Calculations on orthorhombic MgSiN2 (Pna21) (+1% biaxial strain in the (010) plane) with HSE06@PBE yield a calculated E_gap of 5.40 eV. Measurements on unstrained MgSiN2 (Pna21) find a band gap of 5.6 eV (X-ray emission and absorption). With LDA, we obtain for As₄SeS (Pc, no. 7) a calculated E_gap of 0.00 eV. Calculations on rock-salt strontium monoselenide (Fm-3m, no. 225) with GW (G₀W₀@LDA) yield a calculated E_gap of 3.38 eV. Experiment gives it an optical gap of 3.73 eV (NaCl type, 300 K, absorption edge). With HSE06@PBE, we obtain for MgCdZn2Se4 (Cm) a calculated E_gap of 2.26 eV. With revPBE, we obtain for ZrWSn₂Se₄S₄ (C2/m, no. 12) a calculated E_gap of 0.00 eV. Calculations on Cs2PtF6 (P-3m1) with RPBE yield a calculated E_gap of 2.63 eV. With HSE06, we obtain for TiSi2C3 (P3m1) (-2.25% biaxial strain in the (0001) plane) a calculated E_gap of 1.66 eV. With PBEsol, we obtain for alpha-quartz silicon(IV) oxide (+2% biaxial strain in the (0001) plane, other dimensions held) a calculated E_gap of 5.60 eV. Experimentally, unstrained SiO2 (quartz, P3121) has a band gap of 9.0 eV (approximate). With HSE06, we obtain for Cd₄SSe₂Te (P4mm, no. 99) a calculated E_gap of 0.00 eV. Calculations on ZnCdNi4O8 (F-43m) (on the lattice of ZnCdRh4O8) with PBEsol yield a calculated E_gap of 0.00 eV. Calculations on In3P2As (Cm) with HSE06@PBE yield a calculated E_gap of 0.91 eV. Calculations on Ti₄VCN₄ (R3m, no. 160) (+1.5% biaxial strain in the (0001) plane) with LDA yield a calculated E_gap of 0.00 eV. Calculations on LiZn₂InTe₄ (I-42m, no. 121) (at 0.5 GPa) with HSE06@PBE yield a calculated E_gap of 1.97 eV. Calculations on Cs₂Zn₃N₂Se (P6/mmm, no. 191) with PBE yield a calculated E_gap of 0.35 eV. Calculations on zinc silicon nitride (P2₁/c, no. 14) (-1.5% biaxial strain in the (001) plane) with PBE+U yield a calculated E_gap of 3.30 eV. With HSE06, we obtain for a sheet of SnSiTe a calculated E_gap of 0.00 eV.